First-principles data

crystal, symmetry, method, result, experiment
Ga3AlP3Sb, P3m1, GFN1-xTB (tight binding), "C44 24.67 GPa; polycrystalline Poisson's ratio ν (Hill average) 0.324; Vickers hardness HV from an empirical formula 4.117 GPa; speed of sound (longitudinal, polycrystalline) 5.115 km s⁻¹; S-wave velocity of the polycrystalline material 2.609 km s⁻¹; ΘD (elastic) 304.4 K", -
cubic Ti, Fm-3m, GGA-PBE, "C44 57.91 GPa; polycrystalline Poisson's ratio ν (Hill average) 0.346; speed of sound (longitudinal, polycrystalline) 5.835 km s⁻¹", "Ti (P63/mmc): longitudinal speed of sound 6100 m/s (typical value); Ti (hcp, P63/mmc): Poisson's ratio 0.33"